DFT results

Compound & Space group & Case & Functional & Remark & Result \\
\hline
β-Ga2O3 & C2/m & Mg on Ga's site next to interstitial Ga, charge 0, on the Ga site with 6 O at 1.94 to 2.08 Å, atom: O with 3 Ga at 1.91 to 1.93 Å and 1 Mg at 2.23 Å, 2.2 Å from the defect & HSE06 ΔSCF on r2SCAN geometries & such values missed their lab check & O 1s XPS chemical shift vs. the equivalent site in the defect-free crystal -0.89 eV; O 1s BE shift referenced to the mean over O sites in the pristine host -0.79 eV \\
bare Mo(110) slab & - & O atom (bonded to C and Si, and to Mo of the surface; one of 2 alike) of intact adsorbed SiPh(OMe)3, adsorption density 0.65 nm⁻² & PBEsol ΔSCF on r2SCAN+rVV10 geometries & not checked against measurements & core-level O 1s binding-energy shift (relative to O bonded to C and Si in gaseous SiPh(OMe)3, after adding the adsorbate-free surface's work function) 0.19 eV \\